First-principles data

Calculations on the band of the Si-O stretch of OH bonded to Si (2 modes per cell) at the reacting site before the step O-H* + HfCl4 → O-HfCl3* + HCl on Si(100)-(2×1), with one OH and one H on each dimer, and every OH on the same side of the row (1.2 nm² cell) with r2SCAN+rVV10 yield an intensity-weighted mean harmonic frequency of 816 1/cm and a harmonic freq. (deuterated, H → D) of 827 1/cm.